Computed values

Q: What does r²SCAN+rVV10 with HSE06 band edges give for monolayer SrFI stacked on monolayer bismuth oxybromide?
A: The CBO (SrFI relative to BiOBr) is 3.07 eV.

Q: What does r²SCAN+rVV10 give for the titanium nitride (100)/lutetium pyrosilicate (010) interface (remark: this method failed a lab check: work of separation)?
A: The interfacial work of separation is 1.08 J m-2.

Task: estimate the r²SCAN+rVV10 with HSE06 band edges result for zinc telluride (110) on a cubic cadmium selenide (110) substrate.
Answer: VBO (ZnTe relative to CdSe) 0.821 eV and CBO (ZnTe relative to CdSe) 1.47 eV
When the interface of CdSe with ZnTe (zincblende) is measured, the valence band offset is 0.64 eV (ZnTe's edge is the higher). When the interface of ZnTe with CdSe (zincblende) is measured, the conduction band offset is 1.22 eV (in size, film, type II alignment, x-ray photoelectron spectroscopy).

Task: estimate the r²SCAN+rVV10 result for the cesium bromide (110)/CdZnTe2(112) [zincblende (110)] interface.
Answer: interfacial work of separation 0.266 J m-2, minimum interfacial distance 2.89 Å and potential step due to the interface dipole -1.55 eV

Q: What does r²SCAN give for GdIr2Si2 in P4/nmm?
A: The D_calc is 11.87 g/cm³, the energy relative to the most stable decomposition products is 33 meV per atom, the E_coh is 6.64 eV per atom and the density of states at the Fermi level is 0.41 per eV per atom.

Task: estimate the r²SCAN+rVV10 result for the chromium tetraboride (001)/SrMg(110) interface.
Answer: interfacial work of separation 2.59 J m-2, minimum interfacial distance 2.33 Å and Φ(CrB4) − Φ(SrMg) 1.99 eV

Q: What does r²SCAN+rVV10 give for the LiZn(111)/tetragonal zirconia(101) interface (remark: this method failed a lab check: work of separation)?
A: The interfacial work of separation is 0.839 J m-2.

Q: What does r²SCAN give for Ta2Si (ditantalum silicide) in I4/mcm, tetragonal?
A: The D_calc is 13.48 g/cm³, the energy relative to the most stable decomposition products is -4 meV per atom, the E_coh is 7.47 eV per atom and the density of states at the Fermi level is 0.47 per eV per atom.
When Ta2Si (I4/mcm) is measured, the density is 13.54 g/cm³ (tetragonal, theoretical density).

Q: What does r²SCAN+rVV10 with HSE06 band edges give for GaS on WS2?
A: The CBO (GaS relative to WS2) is 0.289 eV.

Task: estimate the r²SCAN result for cubic double perovskite barium yttrium niobate.
Answer: bulk modulus K 148 GPa

Q: What does r²SCAN+rVV10 with HSE06 band edges give for lanthanum disilicate (011) on a lanthanum gallate (100) substrate, fit 2?
A: The VBO (La2Si2O7 relative to LaGaO3) is -0.313 eV and the CBO (La2Si2O7 relative to LaGaO3) is 1.13 eV.

Task: estimate the r²SCAN+rVV10 result for rhombohedral Sb2Se3 in R-3m.
Answer: D_calc 5.87 g/cm³ and E_coh 3.01 eV per atom
Experimentally, Sb2Se3 (Pnma) has a density of 5.81 g/cm³ (300 K) and a cohesive energy of 2.82 eV per atom (heats of formation).

Q: What does r²SCAN+rVV10 give for I4/mmm Bi2O2Se(101) on P63/mmc TlInS2(0001)?
A: The interfacial work of separation is 0.560 J m-2, the minimum interfacial distance is 2.59 Å and the potential step due to the interface dipole is -0.487 eV.

Task: estimate the r²SCAN+rVV10 result for the LaZn(100)/SrMg(100) interface.
Answer: interfacial work of separation 1.97 J m-2, minimum interfacial distance 2.59 Å and Φ(LaZn) − Φ(SrMg) 0.719 eV

Task: estimate the r²SCAN+rVV10 result for the HoHg(110)/CuScS2(11-20) interface.
Answer: minimum interfacial distance 2.64 Å and potential step due to the interface dipole -0.179 eV

Q: What does HSE06 with spin-orbit coupling where it matters, over all directions give for Be2Sn2AsP3 in C2?
A: The CBM effective mass is 0.35 m0.

Task: estimate the r²SCAN+rVV10 result for the Nb5Te4(100)/Ca4Bi2O(001) interface.
Answer: minimum interfacial distance 3.36 Å and potential step due to the interface dipole 0.191 eV

Q: What does r²SCAN+rVV10 give for the Sb2Te(0001)/Ni3Sn4(001) interface?
A: The interfacial work of separation is 1.02 J m-2, the minimum interfacial distance is 2.47 Å and the Φ(Sb2Te) − Φ(Ni3Sn4) is -0.00276 eV.

Q: What does r²SCAN give for indium in contact with zinc selenide (110)?
A: The interfacial energy is -0.0869 J m-2.

Task: estimate the r²SCAN+rVV10 result for Pm-3m TmTl(110) on P63/mmc La(0001).
Answer: interfacial work of separation 1.77 J m-2, minimum interfacial distance 3.14 Å and Φ(TmTl) − Φ(La) 0.521 eV

Q: What does r²SCAN+rVV10 with HSE06 band edges give for the tantalum(110)/barium disilicate (100) contact (remark: this method failed a lab check: a barrier's change between two metals on one substrate)?
A: The barrier height ΦBn is 1.14 eV and the barrier height ΦBp is 5.54 eV.

Q: What does HSE06+SOC give for the indium arsenide/aluminum arsenide interface, coherently strained to (001)-oriented In0.75Al0.25As0.4375P0.5625?
A: The CBO (AlAs relative to InAs) is 0.791 eV, the VBO (InAs relative to AlAs) is 0.557 eV, the calculated bandgap of InAs is 0.317 eV and the calculated bandgap of AlAs is 1.67 eV.

Task: estimate the r²SCAN+rVV10 result for the zirconium carbide (100)/lithium oxide (111) interface.
Answer: minimum interfacial distance 2.18 Å and potential step due to the interface dipole 1.58 eV

Q: What does r²SCAN give for Tm2FeAl3 in P6_3/mmc, hexagonal?
A: The heat of formation is -0.5 eV per atom.